Calculated properties

cubic AlPt (P213)
functional: PBEsol + non-self-consistent spin-orbit coupling on rescaled r2SCAN geometries
bulk density of states at the Fermi energy: 0.167 states/(eV atom)

hexagonal dipalladium silicide (P-62m)
functional: PBEsol + non-self-consistent spin-orbit coupling on rescaled r2SCAN geometries
bulk density of states at the Fermi energy: 0.199 states/(eV atom)

hexagonal molybdenum monophosphide (P-6m2)
functional: RPBE on rescaled r2SCAN geometries
bulk density of states at the Fermi energy: 0.408 states/(eV atom)

cubic titanium(III) nitride (Fm-3m)
functional: PBEsol on rescaled r2SCAN geometries
bulk density of states at the Fermi energy: 0.404 states/(eV atom)

Ru2Si (Pnma)
functional: PBEsol on rescaled r2SCAN geometries
bulk density of states at the Fermi energy: 0.737 states/(eV atom)

MoSi2 (I4/mmm)
functional: r²SCAN
bulk density of states at the Fermi energy: 0.0679 states/(eV atom)

orthorhombic platinum monosilicide (Pnma)
functional: r²SCAN
bulk density of states at the Fermi energy: 0.222 states/(eV atom)

cubic gold (Fm-3m)
functional: r²SCAN
bulk density of states at the Fermi energy: 0.270 states/(eV atom)

Cu (Fm-3m)
functional: PBEsol on rescaled r2SCAN geometries
bulk density of states at the Fermi energy: 0.295 states/(eV atom)

tetragonal tantalum monoarsenide (I41md)
functional: r²SCAN
bulk density of states at the Fermi energy: 0.0319 states/(eV atom)

hexagonal niobium disilicide (P6222)
functional: r²SCAN
bulk density of states at the Fermi energy: 0.327 states/(eV atom)

tetragonal tungsten silicide (I4/mmm)
functional: r²SCAN
bulk density of states at the Fermi energy: 0.0638 states/(eV atom)

cubic zirconium(III) nitride (Fm-3m)
functional: PBEsol + non-self-consistent spin-orbit coupling on rescaled r2SCAN geometries
bulk density of states at the Fermi energy: 0.324 states/(eV atom)

TaSi2 (P6222)
functional: PBEsol + non-self-consistent spin-orbit coupling on rescaled r2SCAN geometries
bulk density of states at the Fermi energy: 0.339 states/(eV atom)

Mo3Al (Pm-3n)
functional: r²SCAN
bulk density of states at the Fermi energy: 0.425 states/(eV atom)

cubic molybdenum (Im-3m)
functional: r²SCAN
bulk density of states at the Fermi energy: 0.543 states/(eV atom)

cubic aluminium (Fm-3m)
functional: RPBE on rescaled r2SCAN geometries
bulk density of states at the Fermi energy: 0.411 states/(eV atom)

NbP (I41md)
functional: PBEsol + non-self-consistent spin-orbit coupling on rescaled r2SCAN geometries
bulk density of states at the Fermi energy: 0.0478 states/(eV atom)

VSi2 (P6222)
functional: r²SCAN
bulk density of states at the Fermi energy: 0.635 states/(eV atom)

cubic cobalt metal (Fm-3m)
functional: GGA-PBEsol
bulk density of states at the Fermi energy: 1.17 states/(eV atom)

orthorhombic AlCu3 (Pmmn)
functional: r²SCAN
bulk density of states at the Fermi energy: 0.305 states/(eV atom)

orthorhombic rhodium monosilicide (Pnma)
functional: PBEsol + non-self-consistent spin-orbit coupling on rescaled r2SCAN geometries
bulk density of states at the Fermi energy: 0.286 states/(eV atom)